- In-Ga-Zn oxide (amorphous, 1:4:1 metal atomic ratio), 12 non-hydroxyl O atoms (those within 4 Å of the defect) at interstitial H (charge -1; as a hydroxyl; nearest metals Ga at 2.3 Å, Ga at 2.4 Å, Ga at 2.6 Å, Ga at 2.7 Å and Ga at 2.8 Å): r²SCAN (remark: not checked against measurements; a learned potential made the glass; metals trap two of the electrons, and in HSE06 such forms are almost never as stable as charge +1; includes a lasting rearrangement of the glass; without the cell's charged background, about 0.2 eV higher per unit of positive charge) mean initial-state O 1s binding-energy shift (relative to the same atoms without the defect) 0.01 eV
- In-Ga-Zn oxide (amorphous, 2:1:3 metal atomic ratio), 13 non-hydroxyl O atoms (those within 4 Å of the defect) at interstitial H (charge -1; as a hydroxyl; nearest metals Zn at 2.4 Å, Zn at 2.5 Å, Ga at 2.5 Å, In at 2.8 Å and Ga at 3.0 Å): r²SCAN (remark: not checked against measurements; a learned potential made the glass; metals trap two of the electrons, and in HSE06 such forms are almost never as stable as charge +1; includes a lasting rearrangement of the glass; without the cell's charged background, about 0.2 eV higher per unit of positive charge) mean initial-state O 1s binding-energy shift (relative to the same atoms without the defect) -0.18 eV
- amorphous Ga-Zn mixed oxide with a molar Ga-to-Zn ratio of 2:1, 12 O atoms (those within 4 Å of the defect) at an O vacancy holding one H (charge +1; as H on metal; the missing O was bonded to 2 Ga and 1 Zn; nearest metals Zn at 1.7 Å, Ga at 1.8 Å, Ga at 3.1 Å, Ga at 3.3 Å and Ga at 3.3 Å): r²SCAN (remark: not checked against measurements; a learned potential made the glass; without the cell's charged background, about 0.2 eV higher per unit of positive charge) mean initial-state O 1s binding-energy shift (relative to the same atoms without the defect) -0.11 eV
- In-Ga-Zn oxide (amorphous, 1:1:2 metal atomic ratio), 11 O atoms (those within 4 Å of the defect) at an O vacancy (charge 0; the missing O was bonded to 2 In and 1 Ga; nearest metals Ga at 1.5 Å, In at 1.7 Å, In at 2.2 Å, Ga at 3.3 Å and Ga at 3.5 Å): r²SCAN (remark: not checked against measurements; a learned potential made the glass) mean initial-state O 1s binding-energy shift (relative to the same atoms without the defect) -0.12 eV